Se on the O site in monoclinic hafnium oxide (P2₁/c) (on the O site with 3 Hf neighbours at a mean 2.08 Å, net spin 0 μB at charge +2 and 1 μB at charge +1) was studied in r²SCAN + one-dimensional multiphonon theory with HSE06 coupling (remark: it has rearranged away from the named sites; one charge is never the lowest (negative U); the host also self-traps holes; depends on where the coupling is taken; such values missed their lab check badly, and real capture can be far faster), where its direct multiphonon capture cross-section at 300 K (hole capture at charge +1) equals 2.4e-17 cm².